Crystal & Space group & Case & Functional & Bulk modulus B [GPa] \\
\hline
Fr$_{5}$BrClI$_{3}$ & P$\bar{1}$ & P1-type order, 42% pairs of dissimilar atoms & PET-MAD-S 1.6 (machine-learned potential) & 9 \\
Nb$_{3}$Cr$_{2}$ & I4/mmm & - & SevenNet-l3i5 (machine-learned potential) & 177 \\
MgSnF$_{6}$ & P312 & - & PBEsol+D3(BJ) & 60 \\
La$_{2}$V$_{2}$C$_{3}$ & C2/m & - & SevenNet-l3i5 (machine-learned potential) & 106 \\